B₂CoIrSr (1 0 0) in I4̄m2, no. 119, thickness t = 3.7 Å by BEEF-vdW (remark: doubtful) → E_vac − E_F 4.80 eV
Ti2Mo3 in R-3m, (11-20) surface, 13.2 Å film by PBEsol → E_vac − E_F 4.65 eV
Al₆Cu (1 0 1) in I4/mmm, no. 139, thickness t = 8.4 Å by TM → E_vac − E_F 3.90 eV
K₂PdTe₂ (1 0 0) in Immm, no. 71, thickness t = 8.0 Å by TASK (remark: doubtful) → E_vac − E_F 2.93 eV
NbV₅ (101̄0) in P3̄m1, no. 164, thickness t = 7.4 Å by PBEsol → E_vac − E_F 3.99 eV
Ag₄AuIn (1 0 0) in C2/m, no. 12, thickness t = 4.3 Å by HSE06 (remark: doubtful: the k-mesh, or the interpolation on it, may be too coarse) → E_vac − E_F 4.00 eV
AgAl₃Y₄, (110)-oriented film, ~10 Å thick, outermost Al replaced by In by PBEsol → E_vac − E_F 3.49 eV
Ti4AuGaC2 in P-6m2, (11-20) surface, 4.6 Å film by r²SCAN → E_vac − E_F 3.70 eV
MgPdY, (001)-oriented film, film thickness ~13 Å, plane indexed on the ordered lattice, Yb replacing the outermost Y atoms by PBEsol → E_vac − E_F 2.96 eV
Ir2In5, (001) film, about 11 Å thick, with Zn for the outermost In by PBEsol → E_vac − E_F 4.41 eV
Ag₂Pt₃ (101̄1) in P3̄m1, no. 164, thickness t = 9.4 Å by SOGGA → E_vac − E_F 5.00 eV
SbSr₂ (1 0 0) in I4/mmm, no. 139, thickness t = 12.4 Å by r²SCAN → E_vac − E_F 2.59 eV
alpha-Ti (101̄1) in P6₃/mmc, no. 194, thickness t = 15.4 Å by LDA → E_vac − E_F 4.20 eV; vs measured: Ti (P63/mmc): work function = 4.2 eV (photoelectric emission)
MnAlSi in I4mm, (110) surface, 10.6 Å film by PBEsol → E_vac − E_F 4.48 eV
Ru₂Si₂Yb (1 0 0) in I4/mmm, no. 139, thickness t = 8.3 Å by HSEsol → E_vac − E_F 4.42 eV
SrCa2Cu9 in C2/m, (100) surface, 8.4 Å film by HSE06 → E_vac − E_F 3.21 eV
CoFe₂Mn₂ (112̄0) in R3m, no. 160, thickness t = 6.1 Å by PBEsol (remark: doubtful) → E_vac − E_F 4.30 eV
GaNi₂V (1 0 0) in I4/mmm, no. 139, thickness t = 3.9 Å by MGGAC → E_vac − E_F 4.90 eV
GeNi₄Zn₃ (1 0 0) in I4/mmm, no. 139, thickness t = 5.7 Å by r²SCAN → E_vac − E_F 4.68 eV
CGe₂Si₂ (1 0 0) in Imm2, no. 44, thickness t = 5.4 Å by PBEsol (remark: doubtful: the cells may differ in a second way, such as a distortion that only some of them made, so their differences needn't come from the stated change) → E_vac − E_F 4.74 eV
NbTi (1 1 0) in P4/mmm, no. 123, thickness t = 7.2 Å by r²SCAN → E_vac − E_F 4.74 eV
Ag₃InMg₂ (112̄0) in P3̄m1, no. 164, thickness t = 4.7 Å by r²SCAN+D3(BJ)-ATM → E_vac − E_F 4.01 eV
Ag₇Au₄Sb (1 1 0) in C2/m, no. 12, thickness t = 11.2 Å by PBEsol → E_vac − E_F 4.64 eV
AgGa₂Sc₈ (1 1 0) in C2/m, no. 12, thickness t = 8.9 Å by HSE12 → E_vac − E_F 3.27 eV
IrMn₅ (101̄0) in P6̄2m, no. 189, thickness t = 7.6 Å by HISS → E_vac − E_F 4.59 eV
FeHf₆Ni (1 0 0) in I4/mmm, no. 139, thickness t = 8.9 Å by PBEsol → E_vac − E_F 3.89 eV
V3Fe2 in P4/mmm, (110) surface, 8.1 Å film by r²SCAN (remark: doubtful) → E_vac − E_F 4.43 eV
BCoNi₂ (1 1 0) in Cmcm, no. 63, thickness t = 10.3 Å by PBEsol → E_vac − E_F 4.88 eV
AlNb₅W₄ (1 0 1) in P4/mmm, no. 123, thickness t = 12.7 Å by HSE06 → E_vac − E_F 3.85 eV
Al₄Cu₃Ir₄Mo (1 0 0) in C2, no. 5, thickness t = 4.1 Å by PBEsol → E_vac − E_F 4.79 eV
Ca2YZn3, (110) film, about 8 Å thick by PBEsol → E_vac − E_F 3.29 eV
BiC₂Y₄Zn (112̄0) in P6̄m2, no. 187, thickness t = 5.4 Å by HSE06 → E_vac − E_F 3.15 eV